Computed values

When rhombohedral Sr4P2HBr (R-3m) is calculated with GGA-PBEsol, the computed band gap Eg is 1.48 eV.
We ran GW (G0W0 from r²SCAN) on monoclinic K2Na2SnO4 (C2/m) and found that its computed band gap Eg is 2.81 eV.
When trigonal La2O2Te (P-3m1) is calculated with HSE, the computed band gap Eg is 2.02 eV.
We ran HSE on tetragonal CaFeO4 (I4_1/a) and found that its computed band gap Eg is 3.06 eV.
We ran AM05 on rhombohedral CdBe3Te4 (R3m) and found that its computed band gap Eg is 1.24 eV.
We ran rev-vdW-DF2 on Li3SbSe3S (Cm) and found that its computed band gap Eg is 1.25 eV.
When tetragonal InAlGa2As4 (I-4) is calculated with evGW0@r²SCAN, the computed band gap Eg is 1.62 eV.
When Ga4SiGe3Te4 (Cm) is calculated with r²SCAN+rVV10, the computed band gap Eg is 0.59 eV.
We ran rev-vdW-DF2 on monoclinic La4PAsSb2 (P2/m) and found that its computed band gap Eg is 0.00 eV.
We ran GW (G0W0 from PBEsol) on tetragonal Ba2InO3Cl (P4/nmm) and found that its computed band gap Eg is 3.32 eV.
When trigonal AgSnGaF6 (P312) is calculated with rMGGAC, the computed band gap Eg is 3.10 eV.
When rhombohedral InGaAl3N5 (R3m) (+1.5% biaxial strain in the (0001) plane) is calculated with HSE, the computed band gap Eg is 2.49 eV.